First-principles data

Crystal & Symmetry & Theory & Formation energy [eV per atom] \\
\hline
tetragonal Ge2ZrHfO6 & P4/mmm & MACE-MPA-0 (machine-learned potential) & -2.20 \\